Simulation summary

Crystal, Symmetry, System, Method, Remark, Result
LiCa2AsO, "P4/mmm, tetragonal", -, PBEsol+D3, -, theoretical band gap 0.3 eV
hexagonal MnPtGa, "P63/mmc, hexagonal", -, HSE06 hybrid DFT, -, theoretical band gap 0.0 eV
CuAl4Si, R-3m, on the lattice of PtAl4Si, r2SCAN meta-GGA, -, phonon-limited resistivity at 300 K 14 μΩ cm
ZrVN2, "Pmma, orthorhombic", constrained to the ZrTiN2 lattice, r2SCAN+D3(BJ), -, net magnetic moment 0.3 μB/atom
ordered AlP0.5As0.25Sb0.25, "Pmm2, orthorhombic", -, DFT (PBEsol), -, bulk modulus 73 GPa
Nb3V2Cr, Cmmm, -, HSE06 hybrid DFT, without LO-TO splitting, highest zone-center phonon frequency 281 cm-1
NbSn3S8, "P-3m1, trigonal", pressurized to 2 GPa, rVV10, -, volume 22 Å³/atom
In2AlNSb2, I-4m2, -, HISS, -, theoretical band gap 0.0 eV